{"compound": "Mn₂₃C₆", "space_group": "#225", "system": "at 1.5 GPa", "measured": "Mn23C6 (Fm-3m) at ambient pressure: density 7.478 g/cm³ (X-ray); Mn23C6 (cubic, Fm-3m) at ambient pressure: a = 10.598 Å", "method": "PBEsol", "remark": "doubtful", "unit cell dimension a [Å]": 10.23, "D_calc [g/cm^3]": 8.297, "nearest-neighbor distance averaged over all atoms [Å]": 2.066, "minimum first-shell coordination distance d_min of C [Å]": 2.023, "distance from C to its farthest first-shell neighbor [Å]": 2.041, "relative change in volume ΔV/V_0 [%]": -0.491}